PBEsol run on AlB2 [#191], (10-10) biaxial strain, ε = +2.25% (remark: doubtful) finished: electronic DOS in a window of about ±0.2 eV centered on the Fermi energy = 0.130 states/eV per atom
LDA run on hexagonal FeNiGe, (11-20) in-plane biaxial strain of +2.4%, no out-of-plane cell relaxation finished: electronic DOS in a window of about ±0.2 eV centered on the Fermi energy = 1.165 states/eV per atom, DOS spin polarization near E_F = -50.41 %, largest on-site spin moment = 1.802 μB
PBE run on WAs [#186] finished: electronic DOS in a window of about ±0.2 eV centered on the Fermi energy = 0.915 states/eV per atom, mean magnitude of the group velocity on the Fermi surface = 3.625 10⁵ m/s
PBE run on PdPtSbBi [#156] finished: electronic DOS in a window of about ±0.2 eV centered on the Fermi energy = 0.555 states/eV per atom, mean magnitude of the group velocity on the Fermi surface = 7.007 10⁵ m/s, G_VRH = 23.28 GPa, E_Hill = 64.99 GPa, elastic tensor component C11 = 125.3 GPa, elastic tensor component C12 = 93.34 GPa